* In6P2As3Sb (P2/m): rMS-RPBEl (remark: doubtful: it includes the strain energy of another functional's geometry) heat of formation 0.03 eV per atom
* Y3AsS2 (Immm, No. 71): DFT (PBEsol) heat of formation -1.99 eV per atom
* Pt5Rh2 (C2/m, No. 12): PET-OMat-S (machine-learned potential) heat of formation -0.02 eV per atom
* ordered W0.75Mo0.25STe (Cm, No. 8): SOGGA (remark: doubtful: it includes the strain energy of another functional's geometry) heat of formation -0.52 eV per atom
* ordered La2Ru2Al0.5Ga0.5 (C2, No. 5): TM heat of formation -0.33 eV per atom
* In3AgLa2 (P3m1, No. 156): r2SCAN+SOC (remark: doubtful: it includes the strain energy of another functional's geometry) heat of formation -0.64 eV per atom
* Rb3OI (P63/mmc, No. 194): DFT (r2SCAN) heat of formation -1.42 eV per atom
* GaRu2V (P42/mmc, No. 131): optB88-vdW (remark: doubtful: it includes the strain energy of another functional's geometry) heat of formation -0.36 eV per atom
* TaIrAl (P-62m): OFR2 (remark: doubtful: it includes the strain energy of another functional's geometry) heat of formation -0.67 eV per atom
* CoNbSi (P4/nmm, No. 129): DFT (PBEsol) heat of formation -0.75 eV per atom
* Mg2Zn3SSe4 (R3m): DFT-LDA (remark: doubtful: it includes the strain energy of another functional's geometry) heat of formation -0.88 eV per atom
* WTiO4 (I41md): OFR2 (remark: doubtful: it includes the strain energy of another functional's geometry) heat of formation -2.51 eV per atom
* ZnIrY (Cmcm, No. 63): r2SCAN+SOC (remark: doubtful: it includes the strain energy of another functional's geometry) heat of formation -0.73 eV per atom
* InTi3O (Cmcm, No. 63): SCAN+rVV10 (remark: doubtful: it includes the strain energy of another functional's geometry) heat of formation -1.35 eV per atom
* K4Tl3CsS4 (Pm, No. 6): DFT (PBEsol) heat of formation -0.79 eV per atom
* MoNbW6Ta2 (Amm2, No. 38): r2SCAN+SOC heat of formation -0.07 eV per atom